Calculated properties

1. anti-Ruddlesden-Popper Sr4Sb2O [I4/mmm]: r2SCAN+rVV10 formation energy per atom -1.84 eV atom⁻¹